Os overlayer on Re/Rh(111) held at 10000 Pa and 80 °C; RPBE (remark: counted from water less hydrogen); ΔE_O: -0.03 eV
ordered Sr₀.₅Ca₀.₅O₂ (C2); r²SCAN; theoretical minimum vertical gap between the valence and conduction bands: 3.72 eV